Computed values

When monoclinic P1 Sn1 Te2 Y4 (No. 10) is calculated with GGA-PBEsol, the E_f is -1.36 eV atom⁻¹.
We ran HSE on cubic YReNi4 intermetallic (No. 216) (remark: doubtful: it includes the strain energy of another functional's geometry) and found that its E_f is -0.02 eV atom⁻¹.
We ran r²SCAN on Ba3SnTe3S (Cm) and found that its E_f is -1.66 eV atom⁻¹.
We ran PET-OMat-S (machine-learned potential) on tetragonal Mn4 S1 Se2 Te1 (No. 121) (remark: not the ground state) and found that its E_f is -0.33 eV atom⁻¹.
When tetragonal B1 Ga1 Sb2 (No. 115) is calculated with GGA-PBEsol, the E_f is 0.27 eV atom⁻¹.
When Cs2AuBi (Cmcm) is calculated with r2SCAN+D3(BJ), the E_f is -0.53 eV atom⁻¹.
When orthorhombic ordered Au2Al0.5Ga0.5 (No. 26) is calculated with rMS-RPBEl (remark: doubtful: it includes the strain energy of another functional's geometry), the E_f is -0.29 eV atom⁻¹.
We ran r²SCAN on monoclinic Ag1 Hg2 In1 S2 Se2 (No. 7) and found that its E_f is -0.38 eV atom⁻¹.
When Pt2Ag3 (I4/mmm) is calculated with LDA, the E_f is 0.04 eV atom⁻¹.
When monoclinic As1 Fe1 P1 (No. 10) is calculated with HSE, the E_f is -0.11 eV atom⁻¹.
When tetragonal ordered ZnSe0.2Te0.8 (No. 82) is calculated with optPBE-vdW, the E_f is -0.51 eV atom⁻¹.
We ran LDA on tetragonal Cl1 H1 Na2 (No. 123) and found that its E_f is -1.15 eV atom⁻¹.
When orthorhombic calcium gold nitride Ca2AuN (No. 63) is calculated with SCAN (remark: doubtful: it includes the strain energy of another functional's geometry), the E_f is -0.97 eV atom⁻¹.
When tetragonal lanthanum palladium gallium silicide LaPdGa2Si (No. 107) is calculated with GGA-PBEsol, the E_f is -0.80 eV atom⁻¹.
When tetragonal calcium zinc bismuth antimonide CaZnBiSb (No. 139) is calculated with GGA-PBEsol, the E_f is -0.48 eV atom⁻¹.
When rhombohedral zirconium tungsten selenide Zr3WSe8 (No. 166) is calculated with GGA-PBEsol (remark: doubtful: it includes the strain energy of another functional's geometry), the E_f is -1.01 eV atom⁻¹.
We ran LAK on orthorhombic ruthenium palladium iridium silicide RuPd3Ir2Si3 (No. 38) (remark: doubtful: it includes the strain energy of another functional's geometry) and found that its E_f is -0.46 eV atom⁻¹.
When hexagonal YRu2Cd3 intermetallic (No. 191) is calculated with r²SCAN, the E_f is 0.12 eV atom⁻¹.
We ran LDA on tetragonal sodium nickel chloride Na2NiCl5 (No. 107) (remark: doubtful: it includes the strain energy of another functional's geometry) and found that its E_f is -1.24 eV atom⁻¹.
We ran LDA on tetragonal hafnium antimonide Hf5Sb4 (No. 87) and found that its E_f is -0.46 eV atom⁻¹.
We ran rev-vdW-DF2 on cubic niobium selenide NbSe2 (No. 205) and found that its E_f is -0.44 eV atom⁻¹.
We ran GGA-PBEsol on LiLa2NbO6 (P21/c) and found that its E_f is -3.12 eV atom⁻¹.
When triclinic Ag2 B2 S1 Se3 (No. 1) (P1 ordered phase, 42% dissimilar pairs) is calculated with HSE, the E_f is -0.20 eV atom⁻¹.
We ran HSE06+D3(BJ) on triclinic C10H12N2S4 (No. 2) (remark: doubtful: it includes the strain energy of another functional's geometry) and found that its E_f is -0.09 eV atom⁻¹.
When Sr6Pt2Au (P-31m) is calculated with PET-MAD-S 1.6 (machine-learned potential), the E_f is -0.66 eV atom⁻¹.
We ran PET-OMat-S (machine-learned potential) on monoclinic Ge1 Hf3 Ni2 Si3 (No. 8) and found that its E_f is -0.72 eV atom⁻¹.
We ran PET-OMat-S (machine-learned potential) on CoNi2Cd (P4/mmm) and found that its E_f is 0.11 eV atom⁻¹.
We ran r²SCAN on orthorhombic ordered Sn0.5Ge0.125Si0.375 (No. 38) and found that its E_f is 0.11 eV atom⁻¹.
We ran SevenNet-0 (machine-learned potential) on rhombohedral Pd3Co2AgIn2 intermetallic (No. 160) and found that its E_f is -0.06 eV atom⁻¹.
When trigonal Ba2Cu6In intermetallic (No. 164) is calculated with WC, the E_f is 0.06 eV atom⁻¹.
When Rh2In3 (P-3m1) is calculated with MACE-MPA-0 (machine-learned potential), the E_f is -0.39 eV atom⁻¹.
We ran WC on rhombohedral As4 Ga1 In4 Sb1 (No. 160) (remark: doubtful: it includes the strain energy of another functional's geometry) and found that its E_f is -0.20 eV atom⁻¹.